Simulation summary

- strontium zinc titanium nitride Sr3ZnTiN4 (No. 129): DFT (r2SCAN) magnetic moment 0.00 μB/atom
- rubidium barium calcium bromide Rb2BaCaBr6 (No. 225): r²SCAN+rVV10 magnetic moment 0.00 μB/atom
- barium yttrium iron oxide Ba3Y2Fe3O12 (No. 1): r²SCAN+U magnetic moment 0.00 μB/atom
- TlCu2S2 (I4/mmm): r²SCAN+rVV10 magnetic moment 0.00 μB/atom
- radium copper silicide RaCu2Si2 (No. 139): DFT (r2SCAN) magnetic moment 0.00 μB/atom
- chromium vanadium oxide CrV2O5 (No. 36): r²SCAN+U magnetic moment 0.75 μB/atom
- BaMo3O3N2 (No. 115): DFT (r2SCAN) magnetic moment 0.00 μB/atom
- zirconium manganese germanide Zr2MnGe2 (No. 127): DFT (r2SCAN) magnetic moment 0.56 μB/atom
- CaCO2(SO4) (C2/c): DFT (r2SCAN) magnetic moment 0.00 μB/atom
- Ruddlesden-Popper Ba2PbO4 (I4/mmm): r²SCAN+rVV10 magnetic moment 0.00 μB/atom
- cesium iron oxide CsFeO2 (No. 186): r²SCAN+U magnetic moment 0.00 μB/atom
- potassium molybdenum oxide KMo2O6 (No. 59): DFT (r2SCAN) magnetic moment 0.00 μB/atom